DFT results

Tl2PaZr2Se6 [C2/m] was studied in r²SCAN+rVV10, where its states at Fermi level with spin-orbit coupling equals 0.33 per eV per atom.